Crystal & Symmetry & Case & Functional & Remark & Result \\
\hline
LaCl$_3$ surface with (10$\bar{1}$0) orientation & - & reaction La(OCH3)3* → La vacancy + La(OCH3)3(g) at a top La atom (originally bonded to 8 Cl), 1.96 nm² surface cell & ωB97M-V//r2SCAN+rVV10 & not checked against measurements; a state may be metastable & desorption energy of the volatile etch product 5.59 eV \\
Ge(GeH$_3$)$_2$(OH)-GeH$_3$/H2O etch reaction (germanium cluster model, Ge-Ge bond breaking, H$_3$PO$_4$-assisted, aqueous) & - & 3 additional explicit water molecules, 1 M etchant, direct pathway without adduct formation & PBE0-D3(BJ)/SMD//B3LYP-D4 & this method missed its lab check; the change with temperature is unreliable; ωB97M-V's barriers for Ge and SiGe are far above those from measured etch rates & log₁₀(k$_{TST}$/s⁻¹) per bond (80 °C, [etchant] = 1 M) -9.6; log₁₀(k$_{TST}$/s⁻¹) per bond (160 °C, [etchant] = 1 M) -7.3 \\
rhombohedral Sb2Te3 & R-3m & Nb on Sb's site & r2SCAN+rVV10 with HSE06 band edges & an unsure finite-size correction; spin-orbit coupling matters here, and is left out; less sure for a partly filled d or f shell; a charge may not be stable; this method missed its lab check & double donor level (2+/1+) above E$_v$ 0.11 eV; double donor level (2+/1+) below E$_c$ 0.32 eV; donor level (1+/0) above E$_v$ 0.17 eV; donor ionization energy (1+/0) 0.27 eV \\
clean rhodium (111) surface & - & ordered monolayer of the phosphonic acid C12H11O3P (R-PO(OH)2 → RPO3H* + ½ H2, R = biphenyl-4-yl), packing density 4.02 molecules/nm², 2 per supercell & rev-vdW-DF2 & this kind of calculation missed its lab check; such tilts were far too large & mean θ$_{tilt}$ (tail axis to surface normal) 32 degrees \\
W(110)/a-Al$_2$O$_3$/W(110) MIM structure with 6.2 added oxygen atoms per nm² & - & O atom (bonded to 3 Al at 1.82 to 1.88 Å; 2.8 Å from the defect's centre; 3.3 Å into the amorphous Al2O3 from the electrode's outer plane) at interstitial O (1.3 Å outside the electrode's outer plane) in a stack & LAK ΔSCF on r2SCAN geometries & atoms' shifts narrowly missed their lab check; one small model of the interface; the stack has a lower, rebuilt form; the shift's zero is unsure by a few tenths of an eV & O 1s XPS chemical shift from the mean binding energy 3–5.5 Å from the metal electrode in defect-free amorphous Al$_2$O$_3$ -0.42 eV \\
clean Ge(100)-p(2×2) with buckled dimers & - & reaction ZrCl4 → ZrCl3* + Cl* (dissociative adsorption), 1.28 nm² surface cell & r2SCAN+rVV10 & - & ZPE correction to the activation barrier, relative to the adsorbed state -0.01 eV; zero-point vibrational energy (ZPVE) correction to the TS energy, relative to the separated reactants 0.02 eV; zero-point vibrational energy (ZPVE) correction to the adsorption energy of the reactant before it reacts 0.03 eV; ZPE(product) − ZPE(separated reactants) 0.02 eV \\
wurtzite AlN & P6$_3$mc & $\mathrm{Mn_{Al}}$ defect, charge 0, spin 2, about C3v symmetry, nucleus: Al with 4 N at 1.89 to 1.90 Å, 3.06 Å from the atom with the most spin, mean of 3 alike & PBEsol on HSE06 geometries & the isotropic part lacks core polarization & ²⁷Al isotropic hyperfine coupling constant 2.42 MHz; ²⁷Al anisotropic hyperfine constant b (A∥ = a + 2b) 0.67 MHz \\
gaseous Ru(NH2NH)(OH)F4 & - & - & ωB97M-V//ωB97X-D3(BJ) & spin-contaminated & 2S+1 (ground state) 3 \\
clean silver (111) surface & - & ordered monolayer of the alkyne C6H10 (R-C≡CH → RCC* + ½ H2, R = butyl), packing density 5.56 molecules/nm², 2 per supercell & optB88-vdW on rev-vdW-DF2 geometries & not checked against measurements; noisy by about 0.05 eV & substrate work function before coating 4.79 eV \\
wurtzite GaN & P63mc & Be on Ga's site next to interstitial F, charge -1, spin 1/2, about Cs symmetry, nucleus: Ga with 4 N at 1.92 to 1.96 Å, 1.92 Å from the atom with the most spin, mean of 2 alike & HSE06 & the isotropic part lacks core polarization & gallium-69 contact hyperfine constant -51.0 MHz; Ga-69 dipolar hyperfine constant A$_{dip}$ (A∥ = A$_{iso}$ + 2A_dip) 0.99 MHz \\
amorphous multicomponent oxide with In, Ga and Zn cations in a mole ratio of 2:3:1 & - & O atom (bonded to 2 In and 2 Ga at 1.86 to 2.29 Å), quenched structure 7, no defects & HSE06 on r2SCAN geometries & such values missed their lab check; a learned potential made the glass & ¹⁷O C_Q 3.61 MHz \\
amorphous multicomponent oxide with In, Ga and Zn cations in a mole ratio of 1:4:1 & - & O atom (bonded to 1 In, 1 Ga and 1 Zn; 3.75 Å from the defect) at an O vacancy (charge 0; the missing O was bonded to 1 Ga and 2 Zn; nearest metals Zn at 1.5 Å, Ga at 1.7 Å, Zn at 1.9 Å, Ga at 3.2 Å and In at 3.6 Å) & LAK on r2SCAN geometries & such values missed their lab check; a learned potential made the glass; includes a lasting rearrangement of the glass & ¹⁷O C_Q 4.95 MHz \\
gallium zinc oxide (amorphous, 1 Ga per 5 Zn) & - & Zn atom (with a share of the trapped electrons; neighbours O at 1.92 and 2.15 Å; nearest metal Zn at 2.45 Å; 2.73 Å from the defect) at interstitial H (charge -1; as a hydroxyl; nearest metals Ga at 2.4 Å, Zn at 2.6 Å, Zn at 2.7 Å, Zn at 2.8 Å and Zn at 2.8 Å) & LAK on r2SCAN geometries & such values missed their lab check; a learned potential made the glass; metals trap two of the electrons, and in HSE06 such forms are almost never as stable as charge +1; includes a lasting rearrangement of the glass; the sign means little, as η is near 1 & C_Q(⁶⁷Zn) -38.8 MHz; asymmetry parameter η of the electric field gradient tensor 0.97 \\
bare Ni(111) surface & - & surface Ni atom (bonded to 9 Ni, and to C of the adsorbate; 0.1 Å above the adsorbate-free surface's top heavy atom; one of 4 alike) beside the adsorbed product of the step CoCp(CO)2 → Co(C5H5)(CO)* + CO*, θ = 1.20 nm⁻² & r2SCAN on r2SCAN+rVV10 geometries & the product may have lower forms & Ni Bader charge (ground state) 0.10 e; Q$_{Bader}$ of Ni (final state, incl. core-hole charge) 0.26 e; ground-state spin moment localized on Ni 0.41 μB; spin moment on the nickel atom in the core-hole final state -0.04 μB; initial-state Ni 2p3/2 CLS range over like atoms (max − min) 0.09 eV \\
*CF$_2$O → *CFO + *F over Pt(111) & - & - & RPBE//rev-vdW-DF2 & not checked against measurements & energy of reaction with all species adsorbed separately 0.29 eV \\
B3 AlAs & - & $\mathrm{Te_{As}}$-$\mathrm{V_{As}}$ associate, in the q = 0 charge state & r²SCAN & such values missed their lab check; one k-point can split like atoms by about 0.3 eV & initial-state contribution to the As 3d XPS binding-energy shift from the pristine crystal, averaged over 2 atoms 3.5 Å from the defect centre -0.03 eV; initial-state contribution to the As 3d XPS binding-energy shift from the pristine crystal, averaged over 2 atoms 3.6 Å from the defect centre -0.04 eV; initial-state contribution to the As 3d XPS binding-energy shift from the pristine crystal, averaged over 2 atoms 4.2 Å from the defect centre 0.08 eV; As 3d E$_B$(defective) − E$_B$(pristine) in the initial-state picture for an atom 5.2 Å from the defect centre -0.11 eV; initial-state contribution to the As 3d XPS binding-energy shift from the pristine crystal, averaged over 2 atoms 5.3 Å from the defect centre -0.15 eV; As 3d E$_B$(defective) − E$_B$(pristine) in the initial-state picture for an atom 5.6 Å from the defect centre 0.07 eV \\
indium gallium oxide (amorphous, 1 In per 5 Ga) & - & O atom (neighbours Ga at 1.85 Å (which has 5 O), Ga at 1.88 Å (5 O), Ga at 1.94 Å (4 O); 2.62 Å from the defect) at an O vacancy (charge 0; the missing O was bonded to 3 Ga; nearest metals Ga at 1.5 Å, Ga at 1.6 Å, Ga at 2.1 Å, Ga at 3.3 Å and Ga at 3.4 Å) & r2SCAN with half a core hole & such values missed their lab check; a learned potential made the glass & O K-edge XAS onset shift vs. the same atom in the defect-free structure -0.65 eV; O K-edge NEXAFS centroid shift referenced to the same atom without the defect 0.00 eV \\
baddeleyite-type HfO$_2$ & - & $\mathrm{Ba_{Hf}}$-$\mathrm{V_{O}}$ associate, charge +1, spin 1/2, on the O site with 3 Hf at a mean 2.08 Å, about C1 symmetry, nucleus: Hf with 7 O at 2.05 to 2.26 Å, 2.25 Å from the atom with the most spin & DD-PBE0 on HSE06 geometries & this charge is never the stable one & integrated spin magnetization in the atom's Voronoi volume -0.007 electrons \\
sinoite (N$_2$OSi$_2$) & - & $\mathrm{N_{O}}$-$\mathrm{O_{N}}$ associate, most stable geometry for each charge state & r²SCAN & not checked against measurements & minimum principal component of the elastic dipole tensor for q = 0 (positive = expansive) -2.9 eV; second-largest principal component of the elastic dipole tensor for charge state 0 (positive if the defect expands the lattice) -2.5 eV; largest principal value of the elastic dipole tensor in charge state 0 (positive for lattice expansion) 6.0 eV \\
Si(110) surface with all other sites capped by H & - & band of the umbrella of SiH3 bonded to Si (mixed with the umbrella of SiH3 bonded to Ge; one mode per cell) at the reacting site after the step Si2H6(g) → SiH3* + SiH3* (at two bonded surface atoms (bare Si and bare Ge)), cell area 1.3 nm² & GGA-PBEsol & not checked against measurements; the product may have lower forms; rough, from few k-points & in-plane infrared intensity I$_x$ + I$_y$ per cell 3.8 km/mol \\
c-In$_2$O$_3$ & - & $\mathrm{H_{i}}$-$\mathrm{O_{i}}$ associate, total magnetic moment 1 μB for q = +2 and 0 μB for q = +1, metastable configuration at q = +1 & DD-r2SCAN & the pair isn't bound at some charges; such barriers missed their lab check, and real ones can be far lower & classical barrier to electron trapping by the defect in charge state +2, from configuration-coordinate curves 0.10 eV; ΔE$_b$ for e⁻ capture (Marcus), initial charge state +2 0.18 eV \\
cation–anion codoped Pca2₁ HfO$_2$ (Y on 6.25% of cation sites, H on 3.12% of anion sites) & - & no applied stress, one SQS realization with cell contents Hf$_{30}$Y$_2$O$_{62}$H$_2$ & r2SCAN+rVV10 & not checked against measurements & orientationally averaged ε$_∞$ 4.70 \\
formation of [WO$_2$(C$_6$H$_4$NO$_2$)(OH)$_2$]⁻ from [WO$_3$(OH)]⁻ and C$_6$H$_5$NO$_2$ in water & - & ligand, in any protonation state: picolinate & r2SCAN-D4/SMD//B3LYP-D4 with 12 explicit outer waters & not checked against measurements, and ωB97M-V/SMD's mean absolute error on binding constants is 2.5 log units & log10(K$_{eq}$) at T = 25 °C 1.7 \\
anatase O$_2$Ti & I4$_1$/amd & $\mathrm{Zn_{Ti}}$ defect, spin state with total moment 1 μB for defect charge -1 and 0 μB for defect charge -2 & HISS & one charge is never the lowest (negative U); this method missed its lab check & double acceptor level (1-/2-) above E$_v$ 1.64 eV; double acceptor level (1-/2-) below E$_c$ 2.82 eV \\